First-principles data

- TaMo2B2 (Pmmn), no spin: PBE formation energy -0.52 eV/atom